First-principles data

- indium zinc oxide (amorphous, 2 In per 1 Zn), In atom (bonded to 5 O; 2.97 Å from the defect) at interstitial H (charge -1; as a hydroxyl; nearest metals Zn at 2.4 Å, Zn at 2.7 Å, Zn at 2.7 Å, In at 2.8 Å and In at 2.9 Å): HSE06 on r2SCAN geometries (remark: such values missed their lab check, which had only other elements; a learned potential made the glass; it may ionize in a larger cell; metals trap two of the electrons, and in HSE06 such forms are almost never as stable as charge +1; includes a lasting rearrangement of the glass) indium-115 quadrupolar coupling C_Q -66 MHz
- amorphous 2:3:1 indium-gallium-zinc oxide, O atom (neighbours Ga at 1.95 Å (which has 5 O), In at 2.18 Å (6 O), In at 2.18 Å (6 O), In at 2.32 Å (5 O)), quenched sample no. 4, free of defects, convolved with a 1 eV broadening function, energies calibrated on the observed peak of ZnO: LAK with a full core hole on r2SCAN geometries (remark: such values missed their lab check; a learned potential made the glass) onset energy of the oxygen K-edge NEXAFS spectrum at the 0.25 Mb level 531.85 eV, center of gravity of the O K-edge absorption from 528 to 548 eV 538.55 eV, oxygen K-edge absorption peak energy (1st of 3 peaks) 533.3 eV, O K-edge photoabsorption peak location (no. 2 of 3) 539.0 eV, O K-edge absorption peak energy (3rd of 3 peaks) 544.6 eV
- AlH₃I adsorbed on θ-CuAl₂(101) (Al/Cu-terminated): rev-vdW-DF2 shortest adsorbate-to-substrate Al–Cu bond distance 2.46 Å, nearest-neighbour distance from adsorbate Al to surface Al 2.78 Å, shortest adsorbate-to-substrate H–Cu bond distance 1.67 Å, shortest adsorbate-to-substrate H–Al bond distance 1.79 Å, shortest adsorbate-to-substrate I–Al bond distance 2.90 Å, longest intra-adsorbate Al-H bond length 2.01 Å
- aqueous oxidation of the Si-H bond of Si(SiH₃)(OH)₂-H (a cluster model of silicon) by H₂O₂ with NH₃, microsolvated by 3 additional waters, 1 M etchant with its components preassociated, oxidation via a stepwise route: DLPNO-CCSD(T)/CBS//B3LYP-D4 plus ωB97M-V/SMD solvation (remark: this method missed its lab check) ΔGRC relative to isolated reactants (T = 25 °C) 29.4 kJ mol⁻¹, relative Gibbs energy of TS1 (Si-O formation, 25 °C, separated reactants taken as zero) 59.0 kJ mol⁻¹, Gibbs free energy of the intermediate (adduct) relative to the separated reactants at 25 °C 32.0 kJ mol⁻¹, relative Gibbs energy of TS2 at 25 °C (forming H-O, breaking Si-H and O-O, transferring H, separated reactants = 0) 65.9 kJ mol⁻¹, G(product complex) − G(separated reactants) at 25 °C -436.3 kJ mol⁻¹
- rutile TiO2 with 2 In for Ti and 2 interstitial H in 8 formula units, lowest arrangement found, stress-free, space group Pm, the ideal rutile cell's axes a ≤ b: PBEsol on r2SCAN+rVV10 geometries (remark: this method missed its lab check) aa component of the electronic dielectric tensor 6.06, ion-clamped dielectric constant along b 6.29, high-frequency dielectric constant along c 6.61
- amorphous 5:1:6 indium-gallium-zinc oxide, O atom (bonded to 3 In at 2.05 to 2.08 Å), defect-free quenched configuration #5: LAK on r2SCAN geometries (remark: such values missed their lab check; a learned potential made the glass) oxygen-17 quadrupolar coupling C_Q 4.83 MHz
- amorphous 2:1:2 indium-gallium-zinc oxide, O atom (bonded to 2 In, 1 Ga and 1 Zn; 2.88 Å from the defect) at an O vacancy holding one H (charge -1; as H on metal; the missing O was bonded to 2 In and 2 Zn; nearest metals In at 2.0 Å, Zn at 2.0 Å, In at 2.1 Å, Zn at 2.3 Å and Ga at 3.4 Å): LAK on r2SCAN geometries (remark: such values missed their lab check; a learned potential made the glass; it may ionize in a larger cell; metals trap two of the electrons, and in HSE06 such forms are almost never as stable as charge +1) oxygen-17 quadrupolar coupling C_Q 2.82 MHz
- ruthenium monoaluminide (RuAl) (space group Pm3̄m, cubic), Cd diffusion via vacancies, Al-site substitutional–vacancy pair, vacancy also on the Al site: optB86b-vdW on r2SCAN geometries (remark: not checked against measurements; a structure wasn't relaxed in its final electronic state; an upper bound; activation energies built on it missed their lab check) activation energy for migration in three dimensions 3.36 eV, peak energy of the highest impurity–vacancy exchange step, measured from the most strongly bound impurity–vacancy pair 3.36 eV
- gaseous SnCl3(NCO), name: trichloro(isocyanato)tin: binary-encounter-Bethe (BEB) theory on G0W0 levels//ωB97X-D3(BJ) (remark: not checked against measurements) total electron impact ionisation cross-section at 12 eV 0.0157 Å², total electron impact ionisation cross-section at 15 eV 1.63 Å², total electron impact ionisation cross-section at 20 eV 5.60 Å², total electron impact ionisation cross-section at 30 eV 11.3 Å², total electron impact ionisation cross-section at 50 eV 16.1 Å², total electron impact ionisation cross-section at 70 eV 17.1 Å²
- the aqueous cleavage of the Si-O bond of Si(C6H5)(OH)2-OSiH3 (a cluster model of a low-k film or a silane's monolayer) by HF2⁻, 3 further explicit waters, etchant at 1 mol/L, associative path: ωB97M-V/SMD//B3LYP-D4 (remark: this method missed its lab check; the change with temperature is unreliable) largest free energy barrier at 80 °C measured from the reactants or any preceding minimum 55.1 kJ mol⁻¹, log₁₀(k_TST/s⁻¹) per bond (80 °C, [etchant] = 1 M) 4.7
- densified amorphous SiO2, reaction Si-O + H2 → Si-H + H-O of one molecule with one Si-O bond, at one 1.65 Å bond picked for a low transition state, with the attacked Si bonded to 4 O, and the leaving O to 2 Si at an angle of 123° to the bond: PBE0-D3(BJ) on r2SCAN+rVV10 geometries (remark: barely checked against measurements; the glass is a bond-switching model; probably about 0.2 eV too low, to judge by coupled cluster on molecules) ETS (vs. free gas + empty glass) 1.65 eV, activation energy Ea from the lowest-energy pre-reaction state at the bond 1.61 eV
- transition structure of aqueous Ta-O bond scission by water in the TaO(OH)₂-OTaO(OH)₂ cluster representing Ta₂O₅, no further explicit waters, etchant at 1 mol/L, hydrolysis; at this point: Ta-O breaks: B3LYP-D4/C-PCM distance between the central Ta and the leaving O 3.083 Å, magnitude of the imaginary vibrational frequency 68 cm^-1
- Ga₃AlP₄ (space group P4̄3m, cubic), Na interstitial defect (Naᵢ), ordered alloy, under the most favorable growth conditions for the defect, Δμ_Na = -0.5 eV relative to the elemental phase: r2SCAN with HSE06 band edges (remark: a lower state may be missing; not checked against measurements) defect formation energy of the +1 charge state for EF at the valence band edge 0.55 eV, formation energy with the Fermi level at midgap 1.70 eV
- cubic yttrium sesquioxide, Y vacancy (VY), Y site with 6 O ligands, mean bond length 2.28 Å, net spin moment 1 μB when the charge is 0 and 0 μB when it is -1: hybrid DFT (HSE06) (remark: one charge is never the lowest (negative U); the host also self-traps holes; such barriers missed their lab check, and real ones can be far lower) Marcus activation energy for hole capture by the defect in charge state -1 0.04 eV
- surface decomposition of CH₃C(CH₃)NCHCH₂* to CH₃C(CH₃)NCHCH* + H* on the Al termination of Ni₂Al₃(101̄1): RPBE//rev-vdW-DF2 (remark: not checked against measurements) reaction energy at infinite separation of the adsorbed species 0.35 eV
- p(2×2) buckled-dimer reconstruction of clean Si(100), band of the Hf-Cl stretch of Cl bonded to Hf (mixed with the motion of the slab's own bonds; the lower in wavenumber of 2 such; 2 modes per cell) at the reacting site before the step HfCl3* → HfCl2* + Cl* (earlier: HfCl4 dissociates at its bond to Cl), computational cell 1.2 nm² in area: r2SCAN+rVV10 (remark: less sure, as it couples to atoms that were held) intensity-weighted centroid of the harmonic frequencies 339 cm^-1